BaSrBr4 [P21/m, monoclinic] / diffusion Monte Carlo on cohesion (with LDA's fixed nodes, against r2SCAN) / correction by diffusion Monte Carlo to the cohesive energy 0.12 eV per atom
BaB5O7N [P21, monoclinic] / diffusion Monte Carlo on cohesion (with LDA's fixed nodes, against r2SCAN) / correction by diffusion Monte Carlo to the cohesive energy 0.02 eV per atom
Ca2Si [Fm-3m, cubic] / diffusion Monte Carlo on cohesion (with LDA's fixed nodes, against r2SCAN) / correction by diffusion Monte Carlo to the cohesive energy -0.21 eV per atom
Cs3SiTe3 [C2/m, monoclinic] / diffusion Monte Carlo on cohesion (with LDA's fixed nodes, against r2SCAN) / correction by diffusion Monte Carlo to the cohesive energy 0.10 eV per atom
Li3AlN2 [Ia-3] / diffusion Monte Carlo on cohesion (with LDA's fixed nodes, against r2SCAN) / correction by diffusion Monte Carlo to the cohesive energy 0.03 eV per atom
K3BI6 [C2/m] / diffusion Monte Carlo on cohesion (with LDA's fixed nodes, against r2SCAN) / correction by diffusion Monte Carlo to the cohesive energy 0.04 eV per atom
cristobalite-type BAsO4 / diffusion Monte Carlo on cohesion (with LDA's fixed nodes, against r2SCAN+rVV10) / correction by diffusion Monte Carlo to the cohesive energy -0.04 eV per atom
AsF5 [P63/mmc, hexagonal] / diffusion Monte Carlo on cohesion (with LDA's fixed nodes, against r2SCAN+rVV10) / correction by diffusion Monte Carlo to the cohesive energy -0.04 eV per atom